First-principles data

Compound, Symmetry, Theory, Mean distance from the Ag site to its 8 nearest neighbours [Å]
Au₃AgSn₄, "P2/m, #10", PBE, 2.912